Calculated properties

HSE06 ΔSCF on r2SCAN geometries predicts that Ti on Hf's site next to interstitial H in HfZrO4 (Pc) (polar orthorhombic phase, Hf and Zr in alternate (001) planes, charge +1, atom: Hf with 7 O at 2.02 to 2.29 Å, 2.7 Å from the defect) (remark: such values missed their lab check, which had only other elements; the frozen core may make Hf's shifts 10 to 20% too large) has an EB(Hf 4f) − EB(Hf 4f, perfect crystal) of 0.22 eV.
r2SCAN with half a core hole gives an O atom (neighbours Ga at 1.88 Å (which has 4 O), Ga at 1.93 Å (5 O), Zn at 2.17 Å (5 O), In at 2.29 Å (6 O)) in a-InGaZnO (In:Ga:Zn = 2:3:1) (pristine structure from quench run 5, 1 eV line broadening, absolute energy scale set by the measured peak of ZnO) (remark: such values missed their lab check; a learned potential made the glass) a X-ray absorption onset E_onset at the O K edge (0.25 Mb criterion) of 532.27 eV, a centre of gravity of the oxygen K-edge X-ray absorption spectrum over 528–548 eV of 539.29 eV, a X-ray absorption peak energy Ep (O K edge, 1st of 3 peaks) of 535.8 eV, an E_peak (O K-edge XAS, 2nd of 3 peaks) of 538.1 eV and an O K-edge XANES peak position (peak 3 of 3) of 540.3 eV.
r2SCAN predicts that the indium nitride InN (P63mc, No. 186) (wurtzite-type, stretched along [0001] with transverse and shear stresses relaxed to zero) (remark: not checked against measurements) has a nominal tensile strain at the stress maximum of 16.3 %.
HSE06 on r2SCAN geometries gives an O atom (neighbours Ga at 1.84 Å (which has 4 O), Zn at 1.90 Å (4 O), Zn at 1.91 Å (4 O); 3.25 Å from the defect) at an O vacancy (charge 0; the missing O was bonded to 2 In and 1 Ga; nearest metals In at 1.3 Å, In at 1.8 Å, Ga at 2.9 Å, Zn at 3.3 Å and Zn at 3.5 Å) in a-InGaZnO (In:Ga:Zn = 1:3:2) (remark: such values missed their lab check; a learned potential made the glass) an electric quadrupole coupling constant C_Q of the O-17 nucleus of 3.89 MHz and a quadrupolar asymmetry parameter ηQ of 0.60.
r2SCAN-D4/SMD//B3LYP-D4 gives the Si–H bond-breaking reaction of silicon with HF in aqueous media (cluster model: SiH(SiH3)(OH)–H) (associative pathway, 3 additional explicit waters, etchant concentration 1 mol/L) (remark: this method missed its lab check; the change with temperature is unreliable) a log10(k_Eyring/s⁻¹) per bond at 80 °C with 1 mol/L etchant of 4.3.
r2SCAN predicts that a pair made of a lanthanum-for-hafnium substitution and fluorine at an interstitial site in monoclinic HfO2 (P21/c, No. 14) (in the q = -2 charge state) has a Bader charge of one O atom 4.0 Å from the defect center of -1.27 e.
LAK on r2SCAN geometries predicts that an O atom (bonded to 2 In and 1 Ga; 2.60 Å from the defect) at an O vacancy with one H 3.0 Å away (charge +1; as H on metal; the missing O was bonded to 2 In and 2 Ga; the metals nearest to the vacant site are In at 2.2 Å, Ga at 2.4 Å, Ga at 2.4 Å, In at 2.8 Å and Ga at 3.4 Å) in a-InGaO (In:Ga = 1:1) (remark: such values missed their lab check; a learned potential made the glass) has an electric quadrupole coupling constant C_Q of the O-17 nucleus of 5.27 MHz.
ωB97M-V/SMD//B3LYP-D4 gives TS2 of Si–Si bond oxidation by H2O2(aq), SiF3–SiH2OH silicon model cluster (3 further explicit waters, etchant at 1 mol/L, multistep oxidation; at this point: H transfer) a Wiberg bond index (WBI) for the Si-Si bond to the departing group of 0.87, a q_IAO(central Si) of 1.61 e and an intrinsic atomic orbital (IAO) charge of the departing silicon of 0.75 e.
LDA predicts that wurtzite Zn0.67Mg0.33O doped with Si (4.17% of cation sites), charge-compensated by cation vacancies (4.17% of cation sites) (unstressed single-domain crystal, disorder represented by a single Zn28Mg16Si2O48 quasirandom cell) (remark: the same calculation in r2SCAN+rVV10 missed its lab check) has a piezoelectric charge coefficient (d33) of 17.3 pm/V, a piezoelectric charge coefficient (d31) of -7.3 pm/V, a piezoelectric charge coefficient (d15) of -11.3 pm/V and an effective d33,f of a film clamped by its substrate, along c of 9.02 pm/V.
harmonic transition-state theory on RPBE//rev-vdW-DF2 gives SiH3N(CH3)2* → SiH2N(CH3)2* + H* over Si-terminated NbSi2(10-12) in the presence of 3.9 N(CH3)2 per nm² (cell cross-section 1.53 nm^2) (remark: the layer rearranges into a higher form than its reference, and a lower one may exist; getting through the layer probably has a higher barrier; no saddle, as the path falls straight to the products; may be too fast, as any rise to the separated fragments isn't counted) a log10 of the unblocked reaction probability per gas-surface encounter at 300 °C (no blocking by the layer) of -18.0.
PBEsol on rescaled r2SCAN geometries gives brittle cleavage along a (111) sheet of Pb solutes occupying Ir lattice sites in Ir (Fm-3m, No. 225) (3.91 Pb atoms/nm² (1 per 4 primitive surface cells), charge-neutral supercell, cleaved between atomic layers 2.22 Å apart) (remark: not checked against measurements) a rigid ΔW_sep per Pb atom (doped minus pure crystal) of -1.82 eV, a peak cohesive stress in unrelaxed cleavage, approximated by the stress at r2SCAN's peak-stress opening of 34.5 GPa and a relative change in maximum cleavage stress with respect to the pristine crystal, estimated at the separation where the r²SCAN traction peaks of -23.0 %.
HSE06 on r2SCAN geometries gives a Zn atom (bonded to 5 O; 3.32 Å from the defect) at interstitial H (charge -1; as H on metal; nearest metals Zn at 1.7 Å, In at 1.9 Å, Zn at 2.2 Å, Zn at 3.3 Å and Zn at 3.3 Å) in a-InGaZnO (In:Ga:Zn = 5:1:6) (remark: such values missed their lab check; a learned potential made the glass; usually not the lowest form at this charge) a C_Q (e²qQ/h) of ⁶⁷Zn of -26.1 MHz.
harmonic transition-state theory on r2SCAN+rVV10//rev-vdW-DF2 predicts that the reaction Rh(MeCp)(chd)* + H* → Rh(chd)* + MeCpH* on Rh(211) (MeCpH: 1-methylcyclopentadiene, chd: 1,3-cyclohexadiene) (remark: the same calculation in rev-vdW-DF2 missed its lab check on barriers; an adsorbate's ring lies on the surface, and has nearly left its metal; the saddle is only one stage's, and another may be higher; a lower path, on which other bonds change too, may exist; DFT didn't follow the whole path; the slab's lower magnetic state isn't used) has a log10 of the forward reaction rate per site in s⁻¹ at unit coverages and 200 °C of 1.0, a log10 of the forward reaction rate per site in s⁻¹ at unit coverages and 300 °C of 3.1 and a log10 of the forward reaction rate per site in s⁻¹ at unit coverages and 400 °C of 4.6.
r2SCAN+rVV10 gives a hexagonal wurtzite AlN(0001) slab between the Ti-terminated (111) surfaces of two TiN electrodes shorted together (8 cation planes thick, rock-salt TiN strained to fit the film, abrupt single-domain model, with 2/3 N added for each outermost cation at its top interface, polarized away from the top interface, planes counted from the interface that the polarization points away from) (remark: not checked against measurements; an electrode reconstructed) a PDOS of cation plane 1 at the Fermi level of 0.00072 per eV per cation, a PDOS of cation plane 2 at the Fermi level of 0.00011 per eV per cation, a PDOS of cation plane 3 at the Fermi level of 1.5e-05 per eV per cation, a PDOS of cation plane 4 at the Fermi level of 4.2e-06 per eV per cation, a PDOS of cation plane 5 at the Fermi level of 2.8e-05 per eV per cation and a PDOS of cation plane 6 at the Fermi level of 0.00017 per eV per cation.
r2SCAN on r2SCAN+rVV10 geometries predicts that a surface Zn atom (bonded to 4 O; 1.3 Å below the adsorbate-free surface's top heavy atom) beside intact adsorbed H2S on hydroxylated wurtzite ZnO(0001), with 5.6 bridging OH per nm² (coverage 0.92 per nm²) (remark: the slab has an unscreened polarization field; at best metastable, as a reacted form is lower; a bond of the surface opens) has a ground-state Bader charge of Zn of 1.29 e and a Q_Bader of Zn (final state, incl. core-hole charge) of 1.85 e.
r2SCAN+rVV10 gives the reaction GeH3* → GeH2* + H* (decomposition of an adsorbed fragment; the group's H moves to a surface Ge atom that is three or more bonds from its site) at the two atoms of one dimer (Ge-GeH3 and Ge-H) on clean Ge(001)-(2×1) apart from the reaction site (periodic surface cell, 2.56 nm²) (remark: not checked against measurements) an E_rxn of 0.51 eV and a reaction energy to the product, at the best site found of -0.41 eV.
scalar-relativistic LDA predicts that the isolated neutral Os–Hg diatomic system (lowest-energy state found, with respect to the isolated atoms) (remark: not checked against measurements) has a V(r = 1 Å) of 336.1 eV and a V(r = 1.1 Å) of 211.0 eV.
r2SCAN ΔSCF on r2SCAN+rVV10 geometries predicts that an F atom (bonded to Si of the surface) of adsorbed atomic F on dimerized Si(100) (2×1) with a monolayer of H, one on each dimer atom (surface concentration Γ = 0.85 nm⁻²) (remark: its lab check passed, but had no case like this; a bond of the surface opens) has a binding energy Eb of the fluorine 1s level with respect to the vacuum level of the surface without adsorbates (calibrated to one measured line) of 690.23 eV.
r2SCAN+rVV10 predicts that the reaction La-O + H2 → La-H + H-O of one molecule with one La-O bond in amorphous phase of LaAlO3 (at the TS of a representative 2.64 Å La–O bond, attacked La with 7 O neighbours, leaving O with 2 Al and 1 La at 92°, 113° to the bond) (remark: a learned potential made the glass; other bonds change too; the attacked bond doesn't fully break) has a net Bader charge of the lanthanum atom under attack of 2.08 e, an AIM charge on the departing oxygen atom of -1.52 e, an atoms-in-molecules (AIM) net charge of the molecule's attacking hydrogen of -0.64 e and a q_Bader(transferred H) of 0.63 e.
DD-RSH-CAM gives chromium at an interstitial site in ordered In0.25Al0.75P (P-43m, No. 215) (alloy with an ordered atomic arrangement) (remark: this charge state isn't settled) a nearest-neighbour Cr–P distance, charge state +2 of 2.39 Å, a nearest-neighbour Cr–P distance, charge state +1 of 2.50 Å and a nearest-neighbour Cr–P distance, charge state 0 of 2.49 Å.
PBEsol on rescaled r2SCAN geometries predicts that the Ge–O complex, with Ge substituting for Si and O sitting off-center in the Ni vacancy, in nickel silicide NiSi (Pnma, No. 62) (structure type: MnP, supercell size: 96 sites) (remark: not checked against measurements; may include binding to the vacancy beside O; only an order of magnitude, with no vibrational entropy) has a common logarithm of the equilibrium pair formation constant at 100 °C (pairs over the product of unbound solutes, each normalised per host atom, at infinite dilution) of 4.0 and a common logarithm of the equilibrium pair formation constant at 400 °C (pairs over the product of unbound solutes, each normalised per host atom, at infinite dilution) of 2.5.
RPBE//rev-vdW-DF2 gives the reaction Ti(N(CH3)2)3(Cp)* → Ti(N(CH3)2)3* + (Cp)* on Si/Ti-terminated C54-TiSi2(131) (axes a < b < c) (remark: an adsorbate's ring lies on the surface, and has nearly left its metal; the reactant is unbound in this method, so this means little) a reaction barrier measured from the adsorbed reactant of 0.13 eV.
r2SCAN+rVV10//rev-vdW-DF2 predicts that TaI5* → TaI4* + I* over Al-terminated Al3Ta(110) in the presence of 7.2 CH3 per nm² (cell cross-section 1.4 nm^2) (remark: the same calculation in rev-vdW-DF2 missed its lab check on clean surfaces' barriers; the layer has a lower arrangement that the search missed; the layer rearranges into a higher form than its reference, and a lower one may exist; only an estimate, as no saddle converged; it binds differently on the clean surface) has a coverage-induced shift of the transition-state energy from its clean-surface value, both relative to the gas phase of 1.94 eV.
TASK on r2SCAN geometries gives As-substituted ZnSe (F-43m, 3.12% As occupancy on the Se site, 6.9×10²⁰ cm⁻³) (non-SOC calculation, ordered array of neutral impurities, host at its undoped r2SCAN lattice constants) (remark: not checked against measurements) a number of free holes contributed by each dopant atom of 1.
DD-PBE0 on HSE06 geometries gives a chromium-for-gallium substitution in gallium arsenide GaAs (charge 0, spin 3/2, about C3v symmetry, nucleus: As with 4 Ga at 2.45 Å, 6.14 Å from the atom with the most spin, mean of 3 alike) a ⁷⁵As nuclear quadrupole coupling constant of -3.60 MHz and an integrated spin magnetization in the atom's Voronoi volume of 0.003 electrons.
r2SCAN gives (V_N + H) near the interface of polar-oriented Al0.25Ga0.75N with overlying Si3N4 (in Al0.25Ga0.75N, 1.4 Å from the metal-polar Al0.25Ga0.75N(0001)/Si3N4 interface (no. 1)) (remark: one site in one model; not checked against measurements) an energy gained by moving H from an interstitial site 5.8 Å into Al0.25Ga0.75N to the bound site, EF at the conduction-band edge of Al0.25Ga0.75N of 1.34 eV.
LDA predicts that Ca-Ti co-doped h-BN-like GaN (16.7% Ca, 16.7% Ti of cation sites), constrained to be planar (film constrained in plane to the (0001) net of the wurtzite phase, equibiaxial strain 0%, alloy modeled by one Ga32Ca8Ti8N48 SQS) (remark: not checked against measurements) has a unit-cell parameter a of 3.270 Å and a lattice constant c of 4.820 Å.
optB88-vdW//rev-vdW-DF2 gives the reaction Al(dmap)I* → Al(dmap)* + I* on Al/Cu-terminated η2-CuAl(001) (axes b < c < a) (dmap: 1-dimethylamino-2-propoxide) (remark: the same calculation in rev-vdW-DF2 missed its lab check; the saddle has no imaginary mode on a rigid slab) a reaction barrier measured from the adsorbed reactant of 0.30 eV.
HSE06 on r2SCAN geometries predicts that an O atom (bonded to 3 Ga; 3.42 Å from the defect) at interstitial H (charge -1; as a hydroxyl; nearest metals In at 2.5 Å, Ga at 2.6 Å, Ga at 2.6 Å, In at 3.0 Å and Ga at 3.2 Å) in a-InGaO (In:Ga = 1:5) (remark: such values missed their lab check; a learned potential made the glass; metals trap two of the electrons, and in HSE06 such forms are almost never as stable as charge +1) has an electric quadrupole coupling constant C_Q of the O-17 nucleus of 5.73 MHz.
r2SCAN-D4//ωB97X-D3(BJ) (ωB97X-V for some structures) gives the gas-phase protolysis MoHCp(CO)3 + CH3OH → MoH(CH3O)(CO)3 + CpH (remark: the same calculation in ωB97M-V missed its lab check on activation energies; the saddle lies below the separated products) an enthalpy of the singlet transition state relative to the separated reactants at 298 K of 115.4 kJ mol⁻¹.
r2SCAN with HSE06 band edges + a polaron self-interaction correction predicts that a boron-for-phosphorus substitution in ordered Ga0.25Al0.75P (P-43m, No. 215) (ordered compound, μi set to the pure elements) (remark: not checked against measurements) has a defect formation energy with EF halfway between the VBM and CBM of 3.73 eV and a most stable charge state with the Fermi level at midgap of -1 e.
ωB97M-V/SMD//B3LYP-D4 predicts that the third intermediate in the aqueous cleavage of the Si-N bond of Si(NH2)F2-NHSiH3 (a cluster model of silicon nitride) by F⁻ with NH4⁺ (3 further explicit waters, etchant at 1 mol/L, its parts already together, associative path; at this point: adduct) has a Si(central)–N(leaving) Wiberg index of 0.61, a q_IAO(central Si) of 1.88 e, an intrinsic atomic orbital (IAO) charge of the departing nitrogen of -1.15 e and a Wiberg bond order of the new Si–O bond of 0.56.